Computed values

| Formula | Case | Functional | Remark | Result |
|---|---|---|---|---|
| amorphous Ga-Zn mixed oxide with a molar Ga-to-Zn ratio of 5:1 | O atom (bonded to 3 Ga and 1 Zn at 1.89 to 2.27 Å), defect-free, quenched sample 7 | LAK on r2SCAN geometries | such values missed their lab check; a learned potential made the glass | nuclear quadrupole coupling constant C_Q of ¹⁷O 4.10 MHz |
| the gas-phase ligand exchange Rh(hfac)(CO)2 + SiH2Cl2 → RhCl(CO)2 + SiH2ClOC(CF3)(CHC(CF3)(O)) | hfac: hexafluoroacetylacetonate | transition-state theory with Eckart tunneling on PW6B95-D3(BJ)//ωB97X-D3(BJ) | not checked against measurements; a lower saddle may exist | log₁₀ of the rate coefficient in cm³ molecule⁻¹ s⁻¹ at 100 °C in the high-pressure limit -28.1; log₁₀ of the rate coefficient in cm³ molecule⁻¹ s⁻¹ at 200 °C in the high-pressure limit -25.4; log₁₀ of the rate coefficient in cm³ molecule⁻¹ s⁻¹ at 300 °C in the high-pressure limit -23.7; log₁₀ of the rate coefficient in cm³ molecule⁻¹ s⁻¹ at 400 °C in the high-pressure limit -22.4 |
| LaCl<sub>3</sub> (10-10) surface | reaction La* + 3 Cl* + 3 NH3(g) → La vacancy + La(NH2)3(g) + 3 HCl(g) at a top La atom (originally bonded to 8 Cl), 1.96 nm² cell | ωB97M-V//r2SCAN+rVV10 | r2SCAN+rVV10 missed its lab check on which materials etch | ΔE<sub>rxn</sub> per atom removed (overall reaction) 9.95 eV |
| bare Cu(111) slab | surface Cu atom (bonded to 9 Cu, and to Mo of the adsorbate; 0.2 Å below the adsorbate-free surface's top heavy atom) beside the adsorbed product of the step MoF6 → MoF5* + F*, coverage 1.14 per nm² | PBEsol ΔSCF on r2SCAN+rVV10 geometries | its lab check passed, but had no case like this; may be in another magnetic state; the product may have lower forms | BE(Cu 2p3/2) relative to the Fermi edge with single-line experimental calibration 932.73 eV; Cu 2p3/2 BE shift from the substrate signal -0.08 eV |